* amorphous Si3N4 with 4.3 NH2 and 4.3 NH per nm², reaction N-H* + Ta(NtBu)(NMe2)3 → N-Ta(NHtBu)(NMe2)3* (Ta(NtBu)(NMe2)3 = (tert-butylimido)tris(dimethylamido)tantalum), 1.16 nm² cell, gas at 10 Pa: transition-state theory on rev-vdW-DF2//r²SCAN+rVV10 (remark: this method missed its lab check on sticking probabilities; crowded by its periodic images; its edge-sharing tetrahedra may be unusually reactive; one patch of a glass that a learned potential made; the slab has a lower form; with estimated vibrations) log10 of the first-order rate constant for reaction of the adsorbed species, in s⁻¹, at 250 °C 5.6
* bare copper(111), reaction CH3O3S* → CH3O2S* + O* at a full inhibitor layer of methanesulfonic acid (bound by MeSO3H → CH3SO3* + ½ H2; 5.4 per nm²), in-plane cell area 1.48 nm²: RPBE//r²SCAN+rVV10 (remark: r2SCAN+rVV10 missed its lab check on layers' densities and losses; other bonds change too) highest barrier measured from an on-path minimum 1.64 eV
* wurtzite CoO(0001) with 5.7 bridging OH per nm² (a model of cobalt's native oxide), reaction C6H6N* + H2O → aniline + OH* at a full inhibitor layer of aniline (bound by aniline + OH* → C6H6N* + H2O; 3.6 per nm²), 1.40 nm² cell, gas at 10 Pa: transition-state theory on optB88-vdW//r²SCAN+rVV10 (remark: r2SCAN+rVV10 missed its lab check on layers' densities and losses; includes a rearrangement of the surface; this method nearly closes the oxide's gap) common logarithm of the net per-site reaction rate in s⁻¹ at 150 °C, competition from other reactions ignored 0.4, common logarithm of the net per-site reaction rate in s⁻¹ at 250 °C, competition from other reactions ignored 1.5, common logarithm of the net per-site reaction rate in s⁻¹ at 350 °C, competition from other reactions ignored 2.3, common logarithm of the net per-site reaction rate in s⁻¹ at 450 °C, competition from other reactions ignored 2.8
* amorphous hydrogenated silicon nitride (SiN:H) with 20 atomic percent hydrogen (simulation cell Si44N62H26), one CO molecule, min.-energy site, 1 cell, d(center–nearest atom) = 2.26 Å in pristine glass, min. contact d(C···H) = 2.28 Å: PBE0-D3(BJ) on r²SCAN+rVV10 geometries (remark: not checked against measurements; the glass is a bond-switching model; for the intact gas, which may also react with the glass) gas insertion energy E_ins (w.r.t. the free gas, negative for binding) -0.08 eV